Simulation summary

Compound, Symmetry, Method, Bulk elastic modulus [GPa]
IrAgCuGa, F-43m, PBEsol, 189
MoRh3Al2, P4/mmm, PBEsol, 240
PdAlO2, R-3m, PBEsol, 204
AuIrO2, P63/mmc, LDA, 223
HfZrTiMnAl3, P3m1, PBEsol, 107
Sc3RuGa3Ge2, P-62m, SevenNet-0 (machine-learned potential), 98
Ba4RhAsBrCl, P2/m, PBEsol, 31
K4H4TeSSe2, Cm, PBEsol, 13
Sc2InYN4, C2/m, PBEsol, 190
SrMg2PtGa, I4mm, PBEsol, 54
Ga3Al3Sb5As, P3m1, PBEsol, 55
BeInAlSe4, I-4, MACE-MPA-0 (machine-learned potential), 42